Computed values

Crystal, Symmetry, Theory, Remark, Formation energy per atom [eV per atom]
WHfMoO6, P1, HSE06, not the ground state, -2.0